Simulation summary

Task: estimate the DFT (LDA) result for the neutral point defect V_{Zr} (next to 3 Pd, 12 Zn and 1 Zr) in Pd1 Zn8 Zr3 (Cm) (pure-element reservoirs, 36-atom supercell) (remark: doubtful: it includes the strain energy of another functional's geometry).
Answer: formation enthalpy 3.5 eV

Task: estimate the SOGGA result for the neutral point defect V_{Te} (5-fold site) in Te2 Y1 (P4/nmm) (24-atom supercell, Y-rich conditions) (remark: doubtful: it includes the strain energy of another functional's geometry).
Answer: formation enthalpy 1.5 eV

Task: estimate the DFT (PBEsol) result for the neutral point defect V_{Zn} (14-fold site) in Ba1 La2 Zn3 (P4/mmm) (pure-element reservoirs, 24-atom supercell).
Answer: formation enthalpy 1.2 eV

Task: estimate the PET-MAD-S 1.6 (machine-learned potential) result for a neutral Ir-on-Mo antisite (next to 3 Ir, 10 Mo and 1 Pt) in Mo12Ir2PtAl (Pmm2) (32-atom cell, from the pure elements).
Answer: formation enthalpy 0.1 eV